Computed values

freestanding ZrO₂ membrane with (011) faces and 8 cation layers, derived from the polar oIII polymorph (Pca2_1), polar axis c, with 3 × (O added as a peroxide) on each face per 38 Å² cell | LDA on r²SCAN+rVV10 geometries (remark: not checked against measurements) | E(parent bulk) − E(monoclinic P21/c bulk): 40.1 meV per cation | vacuum level offset ΔE_vac (positive polar face minus negative polar face): -0.75 eV
Σ59 (553)[1-10] symmetric tilt grain boundary in diamond-cubic C | r²SCAN | minimum C-C separation: 1.47 angstrom
the gas-phase dissociative electron attachment e⁻ + PH2Cl → PHCl⁻ + H | PBE0-D3(BJ)//ωB97X-D3(BJ) (remark: not checked against measurements) | reaction threshold energy from thermochemistry at 0 K: 1.78 eV
gas-phase dissociative ionization e⁻ + BCl(NMe3) → BCl⁺ + NMe3 + 2 e⁻ | CCSD(T)//ωB97X-D3(BJ) (remark: not checked against measurements) | reaction threshold energy from thermochemistry at 0 K: 10.54 eV
Cl substituting for Co at the Σ9 (221)[1-10] symmetric tilt grain boundary in fluorite CoSi2, one solute atom per 1.27 nm² | RPBE (remark: not checked against measurements) | E_seg at the most stable segregation site, relative to a substitutional site in bulk CoSi₂ (negative if bound): -0.21 eV
a-SiOCN containing 11 at.% H (Si₄₀O₄₀N₁₈C₁₀H₁₄ cell), one CH4 molecule, at one cell's bottleneck, in a ring of 7 Si, 2 N and 5 O atoms, centred 1.83 Å from the nearest atom of the undisturbed glass, closest contact H to O 1.96 Å, at the transition state | r²SCAN+rVV10 (remark: the glass is a bond-switching model) | 7th highest harmonic normal-mode frequency of the gas species with the glass network fixed: 1390 cm^-1 | 8th highest harmonic normal-mode frequency of the gas species with the glass network fixed: 1360 cm^-1 | 9th highest harmonic normal-mode frequency of the gas species with the glass network fixed: 1340 cm^-1 | 10th highest harmonic normal-mode frequency of the gas species with the glass network fixed: 680 cm^-1 | 11th highest harmonic normal-mode frequency of the gas species with the glass network fixed: 610 cm^-1 | 12th highest harmonic normal-mode frequency of the gas species with the glass network fixed: 440 cm^-1
gas-phase dissociative ionization e⁻ + AsH2(tBu) → AsH2⁺ + tBu + 2 e⁻ | r²SCAN-D4//ωB97X-D3(BJ) (remark: not checked against measurements) | reaction threshold energy from thermochemistry at 0 K: 11.79 eV
bare Cu(111) versus methylated amorphous SiO2 (a model of SiOCH), with 2.8 Si-CH3 and 1.4 OH per nm², initial uptake of SiH2I2 with no inhibitor, precursor at 10 Pa | transition-state theory on r²SCAN+rVV10 (no better than guessing on published processes) (remark: this method missed its lab check on sticking probabilities; first steps on ideal surfaces, not a film's selectivity; one patch of a glass that a learned potential made; the slab may have a lower form; this approach missed its lab check on selectivity; uptake on Cu(111) may be too high) | log10 of the Cu(111)/SiOCH uptake rate ratio at 250 °C: 9.4 | log10 of the Cu(111)/SiOCH uptake rate ratio at 400 °C: 8.5 | log10 of the Cu(111)/SiOCH uptake rate ratio at 550 °C: 8.0